Within r²SCAN ΔSCF on r²SCAN+rVV10 geometries, an F atom (bonded to Al of the surface; the higher in binding energy of 2 such) of reacted hexafluorobutadiene (split into 3 × F (on Al) and C4F3 (on Al and N)) on clean (101̄0) surface of AlN (coverage 1.08 per nm²) (remark: not checked against measurements; other products may be lower) is found to have a F 1s core-electron binding-energy shift relative to molecular C₄F₆ in the gas phase, F bound to C at 1.31 Å of -5.54 eV, an initial-state part of the F 1s shift (relative to F bonded to C in gaseous C4F6, F-C 1.31 Å) of -4.27 eV and a final-state (screening) part of the F 1s shift (relative to F bonded to C in gaseous C4F6, F-C 1.31 Å) of -1.27 eV.
Within PBEsol ΔSCF on r²SCAN+rVV10 geometries, an F atom (bonded to Ga of the surface) of reacted WF6 (split into F5W (on Ga and O) and F (on Ga)) on pristine (010) facet of β-phase Ga₂O₃ (coverage 0.73 per nm²) (remark: not checked against measurements; the surface is metastable, as it has a lower form; other products may be lower) is found to have a F 1s XPS chemical shift referenced to the F atom bonded to W in the free WF₆ molecule of -4.14 eV.
Within r²SCAN ΔSCF on r²SCAN+rVV10 geometries, an F atom (bonded to B, and to Ga of the surface) of intact adsorbed BF3 on clean (101̄0) surface of GaN (coverage 1.01 per nm²) (remark: not checked against measurements; partly dissociated, with a bond stretched by over 18%) is found to have a F 1s XPS chemical shift referenced to the F atom bonded to B in the free BF₃ molecule of -4.02 eV, an initial-state contribution to the F 1s core-level shift relative to F bonded to B in gas-phase BF₃ of -1.08 eV and a core-hole screening part of the F 1s CLS relative to F bonded to B in an isolated BF₃ molecule of -2.94 eV.
Within r²SCAN ΔSCF on r²SCAN+rVV10 geometries, an F atom (bonded to S, and to Al of the surface) of intact adsorbed SF4 on bare α-Al2O3(0001) (coverage 0.73 per nm²) (remark: not checked against measurements; partly dissociated, with a bond stretched by over 18%; at best metastable, as a reacted form is lower; less sure, as electrons probably drifted into a level that the hole pulls down) is found to have a ΔBE(F 1s) vs. F bonded to S at 1.66 Å in SF₄(g) of -0.07 eV and a final-state (screening) part of the F 1s shift (relative to F bonded to S in gaseous SF4, 1.66 Å from its heavy neighbour) of -1.82 eV.